Si3Ge (P-4m2) with a substitutional Ga concentration of 2.5×10²⁰/cm³ (0.694% of Si lattice sites), ordered alloy host, neutral dopants in a periodic supercell, site with 2 Si and 2 Ge neighbors, lattice fixed at undoped r2SCAN values, C_2v site, without spin-orbit coupling by TASK on r2SCAN geometries (remark: the same calculation in HSE06 missed its lab check; another form is close in energy, and other methods may prefer it) => optical effective mass of the undoped host at the same hole concentration in the rigid-band approximation 0.286 m_e, unscreened free-carrier plasma energy from rigid emptying of the undoped host's valence bands to the same hole concentration 1.10 eV